Simulation summary

* Ag3Cu2 [P4/nmm]: MACE-MPA-0 (machine-learned potential) volume 15.7 Å³ per atom
* SrYAgSe3 [Cmcm], P substituting for Se (5-fold site), 1 in 18: PET-MAD-S 1.6 (machine-learned potential) substitution energy 2.01 eV
* monoclinic Ta3ReS6Se2 [Cm, no. 8], substitutional P on the Se site (P_Se), 1 in every 4 substituted: PET-OMat-S (machine-learned potential) (remark: doubtful: it includes the strain energy of another functional's geometry) substitution energy 1.41 eV
* Sn4Ge10SiC [P1]: LDA formation energy 0.18 eV per atom
* TeSe2, substitutional S on the Se site (S_Se) in a sheet, 1 in every 24 substituted: HSE06 electron affinity 5.09 eV
* tetragonal Mg2RuPt9 [P4/mmm, no. 123]: HSE12s density of states within about 0.4 eV of the Fermi level 0.606 states/eV per atom
* tetragonal Hf2MnIr [P4/mmm, no. 123], (110) facet, thickness t = 6.7 Å: r²SCAN mean distance to the nearest neighbour 2.716 Å, distance between the film's outermost nuclei 4.810 Å, shortest distance between two atoms 2.671 Å
* PtAg2, (10-11)-oriented film, slab thickness ca. 11 Å, Miller indices {511} in the underlying cubic lattice, Au substitution at the outermost Ag positions: PBEsol density of states within about 0.2 eV of the Fermi level 0.400 states/eV per atom
* cubic Ir3Rh [Pm-3m, no. 221], (111) facet, thickness t = 13.2 Å: MS1 (remark: doubtful) density of states within about 0.2 eV of the Fermi level 1.091 states/eV per atom
* hexagonal Be2Ru [P6_3/mmc, no. 194], (10-10) facet, thickness t = 11.2 Å: MS-PBEl (remark: doubtful: it includes the strain energy of another functional's geometry) surface energy 3.10 J/m²
* orthorhombic Y2PdAuAl4 [Amm2, no. 38]: PBEsol (remark: without LO-TO splitting) highest zone-center phonon frequency 363 cm⁻¹
* trigonal CdHgZnSe3 [P3m1, no. 156]: r²SCAN theoretical widest gap near the Fermi level 0.304 eV, theoretical gap between filled and empty levels 0.304 eV